First-principles data

Calculations on CaYAg$_4$ [Cmmm] with r2SCAN meta-GGA yield an interband ε$_2$ averaged over 800–2500 nm of 18.
With r2SCAN+U+rVV10, we obtain for KTl2TiBr6 [P-1] a magnetisation μ$_{0M}$ of 0.035 T.
With r2SCAN meta-GGA, we obtain for Cs$_2$KAg$_2$F$_7$ [I4/mmm] a principal EFG component V$_{zz}$ at the Cs site of -0.70 ×10²¹ V/m², an EFG asymmetry parameter η at the Cs site of 0.00, a modulus of the cesium nuclear quadrupole coupling e²Qq/h of 0.058 MHz, a highest-frequency Cs NQR line of 0.012 MHz, a principal EFG component V$_{zz}$ at the K site of 0.09 ×10²¹ V/m² and an EFG asymmetry parameter η at the K site of 0.00.
With r2SCAN meta-GGA, we obtain for Sc$_5$NiGa$_2$ [Pbam] an imaginary dielectric function ε$_2$ (interband only) at 0.5 eV of 64, an imaginary dielectric function ε$_2$ (interband only) at 0.75 eV of 53, an imaginary dielectric function ε$_2$ (interband only) at 1 eV of 38, an imaginary dielectric function ε$_2$ (interband only) at 1.25 eV of 29, an imaginary dielectric function ε$_2$ (interband only) at 1.5 eV of 22 and an imaginary dielectric function ε$_2$ (interband only) at 2 eV of 14.
Calculations on ThMn2Ge2 [I4/mmm] with r2SCAN meta-GGA yield a V/N of 18.9 Å3/atom.
Calculations on Sc$_4$BiSbTe$_2$ [P2/m] with r2SCAN+rVV10 yield a second-order elastic constant C$_{44}$ of 55.5 GPa, a second-order elastic constant C$_{55}$ of 55.3 GPa, a second-order elastic constant C$_{66}$ of 41.3 GPa, a second-order elastic constant C$_{15}$ of -20.5 GPa, a second-order elastic constant C$_{25}$ of 19.9 GPa and a second-order elastic constant C$_{35}$ of -0.1 GPa.
With r2SCAN meta-GGA, we obtain for Mg2InSn2 [P4/mbm] a V/N of 25.1 Å3/atom.
With r2SCAN meta-GGA, we obtain for NiPt [Pmmn] a 450 nm reflectance of 67 %, a 550 nm reflectance of 71 %, a 633 nm reflectance of 71 % and a 650 nm reflectance of 71 %.